Calculated properties

* Pd1 Rh1 Sc2 (P4/mmm, No. 123), (110) facet, film 9.0 angstroms in thickness: HSE06 (remark: doubtful: it includes the strain energy of another functional's geometry) surface energy 1.44 J/m2
* Ag1 O21 Ti7 Zn6 (P1, No. 1), intermediate pair: r²SCANh (remark: doubtful: it includes the strain energy of another functional's geometry) interaction energy of the pair (negative for attraction) -0.624 eV